Task: estimate the r2SCAN result for a pair made of a Ca dopant on a Hf site and a Ti dopant on a Hf site in monoclinic HfO2 (P21/c).
Answer: transition level above valence band (-2/-3) 3.93 eV

Q: What does HSE06 give for the Zn vacancy in OSZn2 (I-42d)?
A: The transition level above valence band (+4/+2) is 0.51 eV, the transition level below conduction band (+4/+2) is 2.05 eV, the transition level above valence band (+2/0) is 0.83 eV, the transition level below conduction band (+2/0) is 1.73 eV, the transition level above valence band (0/-2) is 1.54 eV and the transition level below conduction band (0/-2) is 1.02 eV.